DFT results

| Crystal | Space group | Theory | Result |
|---|---|---|---|
| Ba3CaAl8 | R3m | r2SCAN meta-GGA | first-neighbor distance r(Al–Al) 2.91 Å; Ca–Al nearest-neighbor distance 3.42 Å; Ba–Al nearest-neighbor distance 3.43 Å |
| Mn2SnSe4 | Pnma | r2SCAN+rVV10 | DOS-weighted average of E − E_VBM over occupied Se 4p states -3.15 eV |
| orthorhombic CuVS3 | Pnma | r2SCAN meta-GGA | per-atom electron population of the occupied Cu(3d) states 9.5; DOS-weighted average of E − E_VBM over occupied Cu 3d states -2.88 eV; per-atom electron population of the occupied V(3d) states 3.7; DOS-weighted average of E − E_VBM over occupied V 3d states -2.89 eV; per-atom electron population of the occupied S(3p) states 4.5; DOS-weighted average of E − E_VBM over occupied S 3p states -3.36 eV |
| orthorhombic TiTa5W6 | Immm | r2SCAN meta-GGA | Ta–W nearest-neighbor distance 2.77 Å; Ti–W nearest-neighbor distance 2.78 Å |